Boltzmann equation in r²SCAN+rVV10 gives stannite-type Cu2CdSiTe4 a ratio of maximum to minimum directional lattice thermal conductivity at room temperature from the Boltzmann transport equation with the r2SCAN functional of 1.28, a 300 K lattice thermal conductivity (LTC) in the lowest-κ direction from r2SCAN Boltzmann transport calculations of 4.25 W/m-K, a mean relative phonon linewidth at room temperature (dispersion-corrected r2SCAN) of 1.6 % and an average lattice thermal conductivity at room temperature from the Boltzmann transport equation with r2SCAN of 5.04 W/m-K.
Boltzmann equation in r²SCAN gives Y5ScN6 (C2/m) a ratio of maximum to minimum directional lattice thermal conductivity at room temperature from the Boltzmann transport equation with the r2SCAN functional of 1.04, a 300 K lattice thermal conductivity (LTC) in the lowest-κ direction from r2SCAN Boltzmann transport calculations of 7.61 W/m-K, a r2SCAN Boltzmann-equation mean phonon linewidth relative to frequency at room temperature of 3.02 % and an average lattice thermal conductivity at room temperature from the Boltzmann transport equation with r2SCAN of 7.70 W/m-K.